Cs<sub>2</sub>Ge<sub>3</sub>O<sub>9</sub>Ti in P6<sub>3</sub>/m, #176 / r2SCAN+rVV10 / crystal density 4.85 g cm⁻³ / formation energy ΔE<sub>cp</sub> relative to the most competing phases -22 meV atom⁻¹ / crystal binding energy relative to isolated atoms 5.23 eV/atom
PTa<sub>4</sub>Te<sub>4</sub> in Pbam, #55 / r2SCAN+rVV10 / crystal density 8.99 g cm⁻³ / formation energy ΔE<sub>cp</sub> relative to the most competing phases 3 meV atom⁻¹ / crystal binding energy relative to isolated atoms 5.77 eV/atom / total density of states (TDOS) at E<sub>F</sub> 0.26 per eV per atom
N<sub>4</sub>SSc<sub>5</sub> in R-3m, #166 / r²SCAN / crystal density 4.15 g cm⁻³ / formation energy ΔE<sub>cp</sub> relative to the most competing phases 25 meV atom⁻¹ / crystal binding energy relative to isolated atoms 6.37 eV/atom / total density of states (TDOS) at E<sub>F</sub> 0.18 per eV per atom
PbFCl-type barium hydride chloride / r2SCAN+rVV10 / crystal density 4.21 g cm⁻³ / formation energy ΔE<sub>cp</sub> relative to the most competing phases -45 meV atom⁻¹ / crystal binding energy relative to isolated atoms 3.87 eV/atom [lab value: density 4.08 g/cm³ (PbClF type, 298 K)]
In<sub>7</sub>Ti in Amm2, #38 / r²SCAN / crystal density 7.11 g cm⁻³ / crystal binding energy relative to isolated atoms 2.73 eV/atom / total density of states (TDOS) at E<sub>F</sub> 0.445 per eV per atom
AuLuPt<sub>2</sub> in I4/mmm, #139 / r²SCAN / crystal density 18.10 g cm⁻³ / crystal binding energy relative to isolated atoms 5.73 eV/atom / total density of states (TDOS) at E<sub>F</sub> 0.304 per eV per atom
GeO<sub>3</sub>Rb<sub>3</sub> in C2/m, #12 / r²SCAN / crystal density 4.32 g cm⁻³ / formation energy ΔE<sub>cp</sub> relative to the most competing phases 20 meV atom⁻¹ / crystal binding energy relative to isolated atoms 3.78 eV/atom
Ge<sub>4</sub>Ir<sub>2</sub>S<sub>5</sub> in Cmc2<sub>1</sub>, #36 / r²SCAN / crystal density 6.91 g cm⁻³ / formation energy ΔE<sub>cp</sub> relative to the most competing phases 35 meV atom⁻¹ / crystal binding energy relative to isolated atoms 4.55 eV/atom